DFT results

1. BaRhZn$_{3}$ (space group No. 12): DFT (r2SCAN) barium 5p occupation number per atom 6.0, band center ε_5p − E$_{F}$ of occupied Ba states -14.03 eV, rhodium 4d occupation number per atom 8.9, band center ε_4d − E$_{F}$ of occupied Rh states -2.23 eV, zinc 3d occupation number per atom 10, band center ε_3d − E$_{F}$ of occupied Zn states -7.41 eV
2. dysprosium monoselenide (DySe) (space group No. 225): DFT (r2SCAN) dysprosium 5d occupation number per atom 2.3, selenium 4p occupation number per atom 4.5, band center ε_4p − E$_{F}$ of occupied Se states -5.37 eV
3. scheelite-type LaMo$_{2}$NaO$_{8}$ (space group No. 82): DFT (r2SCAN) oxygen 2p occupation number per atom 4.7, VBM-referenced center of mass of the occupied O 2p partial DOS -1.88 eV
4. Cr$_{6}$RuSi (space group No. 200): DFT (r2SCAN) chromium 3d occupation number per atom 5.1, band center ε_3d − E$_{F}$ of occupied Cr states -2.39 eV, ruthenium 4d occupation number per atom 7.3, band center ε_4d − E$_{F}$ of occupied Ru states -2.98 eV, silicon 3p occupation number per atom 3.1, band center ε_3p − E$_{F}$ of occupied Si states -4.43 eV
5. Bi$_{3}$CaPd (space group No. 38): r2SCAN+rVV10 palladium 4d occupation number per atom 9.4, band center ε_4d − E$_{F}$ of occupied Pd states -3.34 eV, bismuth 6s occupation number per atom 1.9, band center ε_6s − E$_{F}$ of occupied Bi states -10.92 eV, bismuth 6p occupation number per atom 3.5, band center ε_6p − E$_{F}$ of occupied Bi states -2.65 eV
6. LiCmMo$_{2}$O$_{8}$ (space group No. 82): DFT (r2SCAN) oxygen 2p occupation number per atom 4.7, VBM-referenced center of mass of the occupied O 2p partial DOS -2.68 eV
7. FrTiTe2 (space group C2/c): r2SCAN+rVV10 titanium 3d occupation number per atom 2.8, VBM-referenced center of mass of the occupied Ti 3d partial DOS -1.51 eV, tellurium 5s occupation number per atom 1.8, VBM-referenced center of mass of the occupied Te 5s partial DOS -10.70 eV, tellurium 5p occupation number per atom 4.7, VBM-referenced center of mass of the occupied Te 5p partial DOS -2.14 eV
8. Co$_{4}$Zn$_{8}$Zr (space group No. 139): DFT (r2SCAN) zirconium 4d occupation number per atom 3.6, band center ε_4d − E$_{F}$ of occupied Zr states -2.17 eV, cobalt 3d occupation number per atom 8.0, band center ε_3d − E$_{F}$ of occupied Co states -2.30 eV, zinc 3d occupation number per atom 10, band center ε_3d − E$_{F}$ of occupied Zn states -7.49 eV
9. SrNi6Zn6 (space group Immm): DFT (r2SCAN) nickel 3d occupation number per atom 9.0, band center ε_3d − E$_{F}$ of occupied Ni states -1.63 eV, zinc 3d occupation number per atom 10, band center ε_3d − E$_{F}$ of occupied Zn states -7.39 eV
10. Mn$_{3}$F$_{8}$·12H$_{2}$O (space group No. 2): r2SCAN+U+rVV10 manganese 3d occupation number per atom 4.9, VBM-referenced center of mass of the occupied Mn 3d partial DOS -3.54 eV, oxygen 2p occupation number per atom 5.1, VBM-referenced center of mass of the occupied O 2p partial DOS -5.07 eV, hydrogen 1s occupation number per atom 0.3, VBM-referenced center of mass of the occupied H 1s partial DOS -8.21 eV
11. ordered Sn$_{0.5}$Ge$_{0.25}$Si$_{0.25}$ (space group No. 122): DFT (r2SCAN) germanium 4p occupation number per atom 2.8, VBM-referenced center of mass of the occupied Ge 4p partial DOS -3.12 eV, silicon 3p occupation number per atom 2.9, VBM-referenced center of mass of the occupied Si 3p partial DOS -3.31 eV
12. AlSnTi$_{2}$ (space group No. 123): DFT (r2SCAN) tin 5p occupation number per atom 3.0, band center ε_5p − E$_{F}$ of occupied Sn states -3.80 eV
13. Fr$_{2}$P$_{2}$S$_{6}$ (space group No. 71): r2SCAN+rVV10 phosphorus 3p occupation number per atom 2.8, sulfur 3p occupation number per atom 4.6, VBM-referenced center of mass of the occupied S 3p partial DOS -2.05 eV
14. Au$_{3}$GeIn (space group No. 11): DFT (r2SCAN) gold 5d occupation number per atom 9.6, band center ε_5d − E$_{F}$ of occupied Au states -4.84 eV, indium 5s occupation number per atom 1.5, band center ε_5s − E$_{F}$ of occupied In states -5.25 eV, indium 5p occupation number per atom 2.0, band center ε_5p − E$_{F}$ of occupied In states -3.80 eV
15. Li$_{3}$O$_{8}$V$_{5}$ (space group No. 12): r2SCAN+U vanadium 3d occupation number per atom 3.3, VBM-referenced center of mass of the occupied V 3d partial DOS -2.56 eV, oxygen 2p occupation number per atom 5.1, VBM-referenced center of mass of the occupied O 2p partial DOS -5.32 eV
16. Cr2C (space group P-31m): DFT (r2SCAN) chromium 3d occupation number per atom 5.0, band center ε_3d − E$_{F}$ of occupied Cr states -2.59 eV, carbon 2p occupation number per atom 3.4, band center ε_2p − E$_{F}$ of occupied C states -4.78 eV
17. Ir$_{4}$Mg$_{5}$Sn (space group No. 12): DFT (r2SCAN) iridium 5d occupation number per atom 8.6, band center ε_5d − E$_{F}$ of occupied Ir states -2.38 eV, tin 5s occupation number per atom 1.4, band center ε_5s − E$_{F}$ of occupied Sn states -8.74 eV, tin 5p occupation number per atom 3.2, band center ε_5p − E$_{F}$ of occupied Sn states -4.33 eV
18. Na$_{6}$O$_{5}$Pb (space group No. 107): DFT (r2SCAN) lead 6s occupation number per atom 1.1, VBM-referenced center of mass of the occupied Pb 6s partial DOS -6.47 eV, lead 6p occupation number per atom 1.0, VBM-referenced center of mass of the occupied Pb 6p partial DOS -2.46 eV, oxygen 2p occupation number per atom 5.2, VBM-referenced center of mass of the occupied O 2p partial DOS -1.07 eV
19. Mo$_{2}$O$_{6}$Sc (space group No. 4): r2SCAN+U scandium 3d occupation number per atom 1.1, VBM-referenced center of mass of the occupied Sc 3d partial DOS -4.16 eV, molybdenum 4d occupation number per atom 3.6, VBM-referenced center of mass of the occupied Mo 4d partial DOS -4.28 eV, oxygen 2p occupation number per atom 4.9, VBM-referenced center of mass of the occupied O 2p partial DOS -3.91 eV
20. LaScZn (space group No. 129): DFT (r2SCAN) lanthanum 5d occupation number per atom 2.5, band center ε_5d − E$_{F}$ of occupied La states -1.21 eV, lanthanum 4f occupation number per atom 0.1, band center ε_4f − E$_{F}$ of occupied La states -0.84 eV, scandium 3d occupation number per atom 1.9, band center ε_3d − E$_{F}$ of occupied Sc states -1.15 eV
21. AcCsLi$_{2}$Sb$_{2}$ (space group No. 164): r2SCAN+rVV10 cesium 5p occupation number per atom 6.0, VBM-referenced center of mass of the occupied Cs 5p partial DOS -9.41 eV, actinium 6d occupation number per atom 2.0, actinium 5f occupation number per atom 0.4, VBM-referenced center of mass of the occupied Ac 5f partial DOS -1.88 eV, antimony 5s occupation number per atom 1.6
22. CaCl$_{6}$InU (space group No. 163): r2SCAN+U chlorine 3p occupation number per atom 5.5, VBM-referenced center of mass of the occupied Cl 3p partial DOS -4.11 eV
23. Cs2CaTa6Cl18 (space group R-3): DFT (r2SCAN) cesium 5p occupation number per atom 6.0, VBM-referenced center of mass of the occupied Cs 5p partial DOS -8.68 eV, tantalum 5d occupation number per atom 3.5, VBM-referenced center of mass of the occupied Ta 5d partial DOS -3.17 eV, chlorine 3p occupation number per atom 5.4, VBM-referenced center of mass of the occupied Cl 3p partial DOS -4.52 eV
24. RbPuGeSe4 (space group P-1): r2SCAN+rVV10 rubidium 4p occupation number per atom 6.0, VBM-referenced center of mass of the occupied Rb 4p partial DOS -11.13 eV, plutonium 6d occupation number per atom 1.9, plutonium 5f occupation number per atom 5.3, VBM-referenced center of mass of the occupied Pu 5f partial DOS -0.71 eV, germanium 4s occupation number per atom 1.2
25. Ag$_{2}$BiF$_{8}$Zn (space group No. 10): DFT (r2SCAN) zinc 3d occupation number per atom 10, VBM-referenced center of mass of the occupied Zn 3d partial DOS -4.16 eV, fluorine 2p occupation number per atom 5.7, VBM-referenced center of mass of the occupied F 2p partial DOS -3.79 eV
26. La3AlSe2 (space group Immm): r2SCAN+rVV10 lanthanum 5d occupation number per atom 2.1, band center ε_5d − E$_{F}$ of occupied La states -2.35 eV, lanthanum 4f occupation number per atom 0.1, band center ε_4f − E$_{F}$ of occupied La states -2.04 eV, aluminum 3p occupation number per atom 2.1, band center ε_3p − E$_{F}$ of occupied Al states -0.79 eV
27. Cd$_{2}$Te$_{6}$Tl$_{3}$U (space group No. 12): r2SCAN+rVV10 uranium 5f occupation number per atom 2.9, VBM-referenced center of mass of the occupied U 5f partial DOS -0.77 eV, tellurium 5s occupation number per atom 1.8, VBM-referenced center of mass of the occupied Te 5s partial DOS -10.57 eV, tellurium 5p occupation number per atom 4.5, VBM-referenced center of mass of the occupied Te 5p partial DOS -1.93 eV
28. B$_{2}$Co$_{2}$Y (space group No. 15): DFT (r2SCAN) yttrium 4d occupation number per atom 2.1, band center ε_4d − E$_{F}$ of occupied Y states -2.81 eV, cobalt 3d occupation number per atom 7.8, band center ε_3d − E$_{F}$ of occupied Co states -1.99 eV, boron 2p occupation number per atom 2.6, band center ε_2p − E$_{F}$ of occupied B states -3.78 eV
29. AsPdPt$_{3}$ (space group No. 63): DFT (r2SCAN) palladium 4d occupation number per atom 9.2, band center ε_4d − E$_{F}$ of occupied Pd states -2.95 eV, platinum 5d occupation number per atom 9.0, band center ε_5d − E$_{F}$ of occupied Pt states -3.28 eV, arsenic 4s occupation number per atom 1.6, band center ε_4s − E$_{F}$ of occupied As states -12.78 eV
30. C$_{13}$H$_{8}$Cu$_{2}$N$_{2}$O$_{5}$ (space group No. 15): r2SCAN+rVV10 carbon 2p occupation number per atom 2.5, VBM-referenced center of mass of the occupied C 2p partial DOS -5.81 eV, oxygen 2p occupation number per atom 4.7, VBM-referenced center of mass of the occupied O 2p partial DOS -4.53 eV
31. Sc5Cl8 (space group C2/m): r2SCAN+rVV10 scandium 3d occupation number per atom 1.7, band center ε_3d − E$_{F}$ of occupied Sc states -2.98 eV, chlorine 3p occupation number per atom 5.4, band center ε_3p − E$_{F}$ of occupied Cl states -6.38 eV
32. CCrSr (space group No. 129): r2SCAN+rVV10 chromium 3d occupation number per atom 5.1, band center ε_3d − E$_{F}$ of occupied Cr states -2.59 eV, carbon 2p occupation number per atom 3.5, band center ε_2p − E$_{F}$ of occupied C states -3.79 eV